Simulation summary

| Formula | Symmetry | Case | Method | Ionization energy [eV] |
|---|---|---|---|---|
| Be3Zn4Si3O13(110) surface | P-43n | - | r2SCAN | 7.15 |
| FeBa2SbO6(311) surface | Fm-3m | - | r2SCAN+U | 5.47 |
| TlBiTe2 | Fd-3m | (100) surface | r2SCAN+rVV10 | 4.83 |
| NbAlO3(100) surface | C2/m | - | r2SCAN | 6.52 |
| CaLi2Si4S4(0001) surface | P-3m1 | - | r2SCAN | 3.63 |
| InSBr | Pmmn | (001) surface | r2SCAN | 6.91 |
| Ca2HfSnN4 | R-3m | (01-18) surface | r2SCAN+rVV10 | 3.73 |
| VCu2LiS4(001) surface | P-42m | - | r2SCAN | 4.97 |
| Zn3Si2O7 | P21 | (10-2) surface | r2SCAN | 6.88 |
| ordered MoTe1.5Se0.5(0001) surface | P6_3/mmc | - | r2SCAN+rVV10 | 5.11 |
| PbZnP8(010) surface | Cmcm | - | r2SCAN | 4.24 |
| SnCsSb(001) surface | Pnma | - | r2SCAN | 3.51 |
| Rb3ScB2O6(111) surface | Fd-3m | - | r2SCAN | 2.00 |
| magnesium silicon arsenide(100) surface | P4_12_12 | - | r2SCAN | 5.59 |
| scandium vanadate(010) surface | P2/c | - | r2SCAN | 7.93 |
| beryllium molybdate(100) surface | I-4 | - | r2SCAN | 8.73 |